Calculated properties

Q: What does r2SCAN give for ScZrAu2 (space group Pm, No. 6)?
A: The bulk modulus B0 is 127 GPa.

Task: estimate the r2SCAN result for Zn16AsS15 (space group I-43m).
Answer: bulk modulus B0 77 GPa

Task: estimate the r2SCAN result for RhCu26 (space group Fm-3m).
Answer: bulk modulus B0 167 GPa

Task: estimate the r2SCAN+rVV10 result for Ba2CuO2Cl (space group R-3m, No. 166).
Answer: bulk modulus B0 50 GPa

Q: What does r2SCAN give for Cu26Au (space group Fm-3m, No. 225)?
A: The bulk modulus B0 is 164 GPa.

Q: What does r2SCAN+rVV10 give for ZrIn3 (space group I4/mmm, No. 139)?
A: The bulk modulus B0 is 89 GPa.

Task: estimate the r2SCAN+rVV10 result for ZrCu2Zn (space group Fm-3m, No. 225).
Answer: bulk modulus B0 142 GPa

Task: estimate the r2SCAN result for ScAu2Al (space group Fm-3m, No. 225).
Answer: bulk modulus B0 129 GPa